Computed values

SevenNet-l3i5 (machine-learned potential) predicts that Al1 Nb1 O6 Sr2 (I4/mmm) (ordered P4/mmm structure with 100% unlike-atom pairs) has a volume per atom of 12.2 Å³ per atom. DFT (PBEsol) gives Ag2 O4 Si1 Zn1 (Pc) (biaxial ε_∥ = +0.5%, (010) plane) a strain energy of 0.266 meV atom⁻¹ and a mean in-plane normal stress in the tension-positive convention of 0.776 GPa. MACE-MPA-0 (machine-learned potential) gives Al2 Mo3 Nb3 (Immm) a lowest q = 0 optical phonon frequency ν_opt (minus sign if imaginary) of 91.56 cm-1. HISS predicts that ordered Mg0.5Zn0.5Pt3 (Fm-3m) has a volume per atom of 14.7 Å³ per atom. MVS predicts that TiCoNiAl (P4222) has a density of states within about 0.4 eV of the Fermi energy of 0.780 states/eV per atom. DFT (PBEsol) gives O4 Si1 Ti1 (Cmmm) (remark: doubtful) a one-third of the trace of the high-frequency dielectric tensor of 5.740 and an isotropically averaged refractive index n(λ → ∞) of 2.396. rSCAN predicts that F8 Tl1 V1 (Amm2) (-1% [001] uniaxial strain) has an electron effective mass of 0.59 mₑ. HSE06 hybrid DFT gives Ba1 Cu2 Se4 Si1 (I222) a volume per atom of 25.5 Å³ per atom. HSE06 hybrid DFT gives TaTiAlMo5 (I4mm) a calculated band gap of 0.00 eV. r2SCAN+D3(BJ) predicts that rhombohedral YOCl has an elastic constant C13 of 14.87 GPa, an elastic constant C33 of 39.64 GPa, an elastic constant C44 of 9.37 GPa and a Poisson's ratio (Voigt–Reuss–Hill average) of 0.277. PBE0 predicts that Al2 As5 In4 N1 (P3m1) (remark: doubtful: the run may have ended in a false, metastable or unconverged electronic or spin state) has a calculated band gap of 0.52 eV. PET-MAD-S 1.6 (machine-learned potential) gives Si4CSn3 (Pmm2) (-1% biaxial strain in the (001) plane) a volume per atom of 21.8 Å³ per atom.